With GGA-PBEsol, we obtain for Rh substituting for Co in C15 TaCo2 (Fd-3m) (1 in 16) an electronic density of states near the Fermi level (within about 0.4 eV) of 1.383 states/eV per atom, a near-EF spin polarization of -11.14 %, a total magnetization of the cell of 4.818 Bohr magnetons and a maximum spin magnetic moment on a single atom of 0.355 Bohr magnetons.
Calculations on the (11-20) surface of NiSnSb2 (#156) (thickness t = 8.2 Å) with r2SCAN meta-GGA (remark: doubtful: it includes the strain energy of another functional's geometry) yield a γ_surf of 0.15 J/m².
Calculations on the point defect Bi_Sn in Ba2CaSnSe4 (#10) (1 of 4 replaced) with sX-LDA yield a calculated widest band gap in the vicinity of the Fermi level of 1.237 eV, a calculated energy separation between the highest filled and lowest empty states of 0.222 eV, a total magnetization of the cell of 1 Bohr magnetons and a maximum spin magnetic moment on a single atom of 0.313 Bohr magnetons.
Calculations on the (110) surface of Nb3In (#123) (thickness t = 12.0 Å) with OFR2 (remark: doubtful: it includes the strain energy of another functional's geometry) yield a γ_surf of 1.91 J/m².
With r2SCAN meta-GGA, we obtain for the point defect O_i[0] in CsMnVCl6 (#149) (cell size N_atoms = 27) a near-EF spin polarization of 92.73 % and a maximum spin magnetic moment on a single atom of 4.519 Bohr magnetons.
With r2SCAN+rVV10, we obtain for the point defect Al_Pt in pyrochlore Bi2Pt2O7 (1 of 8 replaced) a calculated widest band gap in the vicinity of the Fermi level of 1.034 eV and a calculated energy separation between the highest filled and lowest empty states of 0.000 eV.
With HSE06 hybrid DFT, we obtain for the (010) surface of Sc2HfNiCu2Al3 (Amm2) (17.9 Å film) an electronic density of states near the Fermi level (within about 0.2 eV) of 0.420 states/eV per atom.
With r2SCAN meta-GGA, we obtain for MnFe3Sn2F12 (#5) (remark: doubtful: the cells may differ in a second way, such as a distortion that only some of them made, so their differences needn't come from the stated change) a calculated bandgap of 0.68 eV.